Simulation summary

## Ru diffusion along the Σ11 symmetric tilt grain boundary of fcc Rh with boundary plane (113) and tilt axis [1-10]
RPBE results
remark: the same calculation in r2SCAN missed its lab check
migration barrier of the pair of substitutional Ru and a vacancy on Rh sites (along [1-10]): 0.99 eV